{"formula": "cadmium hexafluorozirconate (CdZrF6)", "sg": "P-31c, trigonal", "case": "(0001) in-plane biaxial strain of -0.5%", "xc": "HSE06", "cell length a [angstrom]": 5.562, "lattice parameter c [angstrom]": 10.23, "crystal density [g/cc]": 3.847, "mean nearest-neighbour distance [angstrom]": 2.042, "shortest Cd–X distance (X in the first shell) [angstrom]": 2.244, "maximum distance from Cd to its first-shell neighbors [angstrom]": 2.244}
{"formula": "Cu6Sc2Ge", "sg": "C2/m, monoclinic", "xc": "r2SCAN", "cell length a [angstrom]": 8.535, "b-axis length [angstrom]": 5.253, "lattice parameter c [angstrom]": 5.835, "crystal density [g/cc]": 6.994, "mean nearest-neighbour distance [angstrom]": 2.446, "β angle of the conventional unit cell [°]": 99.18}